Calculated properties

crystal, system, theory, remark, result
(111) surface of silicon with every outermost atom terminated by a single hydrogen atom, "etch step (*Si)GeH(OH)2 + HCl(g) → *SiH + GeHCl(OH)2(g) (HCl breaking the last Ge-Si back bond), 1.15 nm² cell", r2SCAN+rVV10, "its k-points omit Γ, so the gap may be too wide", "slab HOMO energy vs. vacuum before the reaction step -5.11 eV; energy of the lowest unoccupied state of the initial slab, referenced to vacuum -3.68 eV; E_HOMO − E_vac of the slab (after the step, any gaseous product desorbed) -5.05 eV"
a-SiO2 (4.1 OH/nm²), "full inhibitor layer of 1-hexyne (bound by BuCCH + H* → C6H11*), 1.45 nm² cell, 3.4 molecules per nm²", r2SCAN+rVV10, one patch of a glass that a learned potential made; the slab has a lower form; this layer may not form, HOMO level of the slab relative to vacuum -5.32 eV; E_CBM − E_vac of the slab -1.04 eV